DFT results

According to HSE, a Ga vacancy near the interface of HfO2 on GaAs(110) (3.3 Å into the GaAs from interface 2, the lower (110) face of GaAs against HfO2, at a site bonded to 4 As, Fermi level at the VBM of GaAs, against α-Ga) (remark: one site in one model; a broken-symmetry spin state; a hybrid's energy for a metal is a doubtful reference; not checked against measurements) has a formation energy (q = -1) of 3.82 eV.
At the HSE level, N on Si's site near the interface of pseudomorphic Si0.75Ge0.25 on Si(001) (3.7 Å into the Si from interface 1, at a site bonded to 4 Si, Fermi level at the VBM of Si0.75Ge0.25, against N2 molecules and Si) (remark: one site in one model; not checked against measurements) shows a formation energy (q = +1) of 1.55 eV, a formation energy (q = 0) of 1.72 eV and a formation energy (q = -1) of 2.34 eV.
According to HSE, N on O's site near the interface of amorphous Al2O3 on amorphous In3GaZn2O8 (0.1 Å into the amorphous In3GaZn2O8 from interface 1, at a site bonded to 1 Al + 1 Ga + 1 In, Fermi level at the VBM of amorphous In3GaZn2O8, against N2 molecules and O2 molecules) (remark: one site in one model; not checked against measurements) has a formation energy (q = 0) of 4.83 eV and a formation energy (q = -1) of 6.45 eV.
According to r²SCAN+rVV10//rev-vdW-DF2, SiH2 adsorbed on O-precovered (5.9 nm⁻²) Si-terminated Mo3Si(110) (A = 1.35 nm²) (remark: the same calculation in rev-vdW-DF2 missed its lab check on clean surfaces; the layer rearranges into a higher form than its reference, and a lower one may exist) has a reaction energy of formation from gaseous SiH4 and gaseous H2 of -0.99 eV and a change in adsorption energy relative to the clean surface (positive = weaker binding) of 0.05 eV.
At the HSE level, an O vacancy capturing one H in amorphous Ga-Zn-O (Ga:Zn = 2:1) (mean over 7 sites with 3 Ga around the site, Fermi level at the conduction band minimum, against ½O2 and ½H2) (remark: a learned potential made the glass; not checked against measurements) shows a defect formation energy, q = +1 of 4.30 eV.
At the rev-vdW-DF2 level, SiHCl2 on Co/Si-terminated CoSi(100) with 1.3 iPr-amd nm⁻² preadsorbed (1.56 nm² cell, iPr-amd: N,N'-diisopropylacetamidinate) (remark: this method missed its lab check on clean surfaces) shows a formation energy relative to HCl(g), SiH4(g) and H2(g) of -3.36 eV.
At the HISS level, a vacant Ge site near the interface between a SiO2 layer and the underlying Si0.75Ge0.25(110) held at the in-plane lattice constant of Si (4.6 Å into the Si0.75Ge0.25 from interface 2, at a site bonded to 4 Si, Fermi level at the VBM of Si0.75Ge0.25, against Ge) (remark: one site in one model; not checked against measurements) shows a formation energy (q = -2) of 5.34 eV.
At the HSE level, H interstitial near the m-ZrO2(001)/a-SiO2 interface (position 1.5 Å into a-SiO2 from interface 1, 1 O nearest neighbours at charge +1, 1 Si nearest neighbours at charge -1, EF at the top of the m-ZrO2 valence band, chemical potential set by H2 molecules) (remark: one site in one model; includes a wider rearrangement of the stack; not checked against measurements) shows a formation energy (q = -1) of 4.57 eV.